Formula & Symmetry & Functional & net magnetization [Bohr magnetons per atom] \\
\hline
CsKLaNbO₅ & No. 129 & DFT (r2SCAN) & 0.00 \\
KV₃O₆(SeO₃)₂ & No. 173 & r2SCAN+rVV10 & 0.00 \\
BaPbFe4O8 & P312 & r2SCAN+U & 0.00 \\
HfNi₃Ga₂ & No. 164 & DFT (PBE) & 0.00 \\
Cs₂SrMgBi₂ & No. 72 & r2SCAN+rVV10 & 0.00 \\
Ba₃V₄O₁₂ & No. 35 & r2SCANh & 0.00 \\
Sr₃GaN₃ & No. 176 & hybrid DFT (HSE06) & 0.00 \\
SrYCuH6 & I4mm & r2SCANh & 0.00 \\